compound, case, functional, remark, initial-state Ga 1s binding-energy shift (relative to its element's mean in the defect-free film) [eV], initial-state Ga 1s binding-energy shift (relative to the same atom without the defect) [eV]
Ga2O3 in the amorphous state, "Ga atom (bonded to 4 O; to 5 O without the defect; 2.22 Å from the defect) at an O vacancy holding one H (charge +1; as H on metal; the missing O was bonded to 3 Ga; nearest metals Ga at 1.9 Å, Ga at 2.2 Å, Ga at 2.6 Å, Ga at 2.7 Å and Ga at 2.9 Å)", r²SCAN, "not checked against measurements; a learned potential made the glass; without the cell's charged background, about 0.2 eV higher per unit of positive charge; with the core hole its sign may differ", 0.46, 0.46
"indium gallium oxide (amorphous, 1 In per 5 Ga)", "Ga atom (neighbours O at 1.86, 1.89 and 1.93 Å; H at 1.53 Å; nearest metal Ga at 3.12 Å; 1.53 Å from the defect) at interstitial H (charge -1; as H on metal; nearest metals Ga at 1.5 Å, Ga at 2.7 Å, Ga at 2.8 Å, Ga at 2.9 Å and Ga at 3.1 Å)", r²SCAN, "not checked against measurements; a learned potential made the glass; usually not the lowest form at this charge; without the cell's charged background, about 0.2 eV higher per unit of positive charge; with the core hole its sign may differ", -0.08, -0.59